bare W(110), reaction [C5H14NSi]* + HfCp2Cl2 → Cl* + [C5H14NSi]Hf(C5H5)2Cl* (HfCp2Cl2 = dichlorobis(cyclopentadienyl)hafnium) at a full inhibitor layer of (dimethylamino)trimethylsilane (bound by SiMe3(NMe2) → SiC5H14N* + ½ H2; 2.0 per nm²), 1.48 nm² cell
functional: r2SCAN+rVV10
Bader charge of the reacting W atom at the transition state: 0.16 e
Bader charge of the reacting N atom at the transition state: -1.47 e
Bader charge of the reacting Hf atom at the transition state: 1.96 e
Bader charge of the reacting Cl atom at the transition state: -0.68 e